Calculated properties

YLuAsBi [R3m] by DFT (PBEsol) -> density of states within about 0.2 eV of the Fermi energy 0.190 states/eV per atom, Fermi-surface average of v_F 6.834 10⁵ m/s
L12 Pt₃Cd, (111) face, 11.5 Å thick film by r2SCAN+rVV10 -> density of states within about 0.2 eV of the Fermi energy 0.947 states/eV per atom
FeCo₄ [C2/m], (100) face, 10.7 Å thick film by DFT (PBEsol) -> density of states within about 0.2 eV of the Fermi energy 1.011 states/eV per atom, spin polarisation near the Fermi level -65.03 %, max. atomic spin moment m_s 2.581 Bohr magnetons
AuZnGa [P-62m], (10-10) face, 6.3 Å thick film by DFT (PBEsol) -> density of states within about 0.2 eV of the Fermi energy 0.397 states/eV per atom
CaMoS2Cl [I-4m2], (100) surface, 5.7 Å film by DFT-LDA -> density of states within about 0.2 eV of the Fermi energy 0.453 states/eV per atom
RhWO₂S₂ [Cmmm], (010) face, 16.0 Å thick film by DFT (PBEsol) -> density of states within about 0.2 eV of the Fermi energy 0.665 states/eV per atom
TiTa [Cmmm], (010) face, 4.6 Å thick film by DFT (PBE) -> density of states within about 0.2 eV of the Fermi energy 1.906 states/eV per atom
face-centered cubic La by r2SCAN meta-GGA -> density of states within about 0.2 eV of the Fermi energy 1.803 states/eV per atom, Fermi-surface average of v_F 4.212 10⁵ m/s
Al₂Cu [Cmcm] by r2SCAN+D3(BJ)-ATM -> density of states within about 0.2 eV of the Fermi energy 0.341 states/eV per atom
CuO [P42/mmc], (101) surface, 5.1 Å film by rev-vdW-DF2 -> density of states within about 0.2 eV of the Fermi energy 0.639 states/eV per atom
δ′-Ti2N [I41/amd] by DFT (PBE) -> density of states within about 0.2 eV of the Fermi energy 0.416 states/eV per atom
SnMgTiTe₄ [R3m], 2D sheet, 1L by DFT-LDA -> density of states within about 0.2 eV of the Fermi energy 0.571 states/eV per atom, spin polarisation near the Fermi level 55.04 %, max. atomic spin moment m_s 0.528 Bohr magnetons